DFT results

PdNiGe2 (P21/m), (010) surface, 5.3 Å film by GGA-PBEsol → density of states within about 0.2 eV of the Fermi energy 0.436 states/eV per atom
marcasite FeTe₂ (010) surface (Pnnm), 6.2 Å film by GGA-PBEsol (remark: doubtful) → density of states within about 0.2 eV of the Fermi energy 0.887 states/eV per atom
Pt₂STe (R3m), free-standing 2D crystal, 2 layers by PBE+D3(BJ) → density of states within about 0.2 eV of the Fermi energy 0.519 states/eV per atom
ReNbSi₄ (100) surface (C2/m), 4.0 Å film by GGA-PBEsol → density of states within about 0.2 eV of the Fermi energy 0.993 states/eV per atom
MoWB₂ (100) surface (I-4m2), 6.2 Å film by GGA-PBEsol → density of states within about 0.2 eV of the Fermi energy 0.606 states/eV per atom
tetrataenite (FeNi), (110) surface, 3.5 Å film by r²SCAN → density of states within about 0.2 eV of the Fermi energy 0.884 states/eV per atom, near-EF spin polarization -74.06 %, largest on-site spin moment 3.114 Bohr magnetons
LiGd (110) surface (Pm-3m), 5.2 Å film by r²SCAN+D4 (remark: doubtful) → density of states within about 0.2 eV of the Fermi energy 0.864 states/eV per atom, near-EF spin polarization 43.81 %
alpha-Fe (001) surface, 14.2 Å film by GGA-PBE (remark: doubtful) → density of states within about 0.2 eV of the Fermi energy 1.111 states/eV per atom
Sn₂CuAu (010) surface (Imm2), 10.7 Å film by LDA → density of states within about 0.2 eV of the Fermi energy 0.469 states/eV per atom
Ti3Pb (P63/mmc), (0001) surface, 4.7 Å film by GGA-PBEsol → density of states within about 0.2 eV of the Fermi energy 1.974 states/eV per atom
Sn₂CuPd (010) surface (Pnnm), 3.5 Å film by GGA-PBEsol (remark: doubtful) → density of states within about 0.2 eV of the Fermi energy 0.456 states/eV per atom
MoZrP₂ (11-20) surface (P-6m2), 9.9 Å film by GGA-PBEsol → density of states within about 0.2 eV of the Fermi energy 0.617 states/eV per atom